DFT-r2SCAN run on TiAg6Al5 (Cmmm), +1.5% biaxial strain in the (001) plane, other dimensions held finished: DOS near EF (about ±0.4 eV) = 0.414 states/eV per atom, strain energy per atom = 5.202 meV/atom, avg. in-plane stress (+ = tension) = 3.269 GPa
HSE06+BSE run on CS2 (P42/mnm), at 2 GPa finished: lowest direct exciton binding energy = 1.588 eV, EX (lowest bright state) = 2.066 eV
HISS run on Bi3 La4 Te1 (P2/c), ε_biax = -1% in the (100) plane finished: theoretical energy band gap = 0.00 eV
MS2 run on Co2 Li1 Zr2 (Immm), ε_[010] = -1%, uniaxial finished: strain energy per atom = 0.699 meV/atom, stress along the uniaxial loading direction (positive for tension) = -1.333 GPa
HSE06+D3 run on ZrP2O6H2 (P-3m1), +1.6% biaxial strain in the (0001) plane (remark: doubtful) finished: directional harmonic mean hole mass ⟨1/mh*⟩⁻¹ = 1.904 m_0
DFT (LDA) run on silicon carbide (SiC) (P3m1) finished: threshold energy for strong absorption (10 per micrometer) = 4.566 eV, reflectance (589 nm) = 22.43 %, refractive index at a wavelength of 589 nm = 2.800, 589 nm extinction coefficient = 0.000, refractive index at a wavelength of 193 nm = 3.950, 193 nm extinction coefficient = 1.880 [expt.: SiC (4H, P63mc): refractive index 2.698 (at 498 nm)]
DFT-PBEsol run on Cd1 Hg3 S1 Te3 (Amm2), same cell size and shape as MgHg3STe3 finished: arithmetic mean of the Voigt and Reuss shear moduli = 13.00 GPa, VRH-averaged elastic modulus E = 35.65 GPa, Poisson's ratio (Voigt–Reuss–Hill average) = 0.371, longitudinal wave velocity of the polycrystalline aggregate = 2.940 km s⁻¹, polycrystalline transverse sound velocity = 1.330 km s⁻¹, Debye temperature ΘD from the average sound velocity = 140.8 K
MEAM (force field) run on Cu1 Ni5 (P-6m2), ε_biax = +1.5% in the (0001) plane finished: cell volume per atom = 11.3 Å³ per atom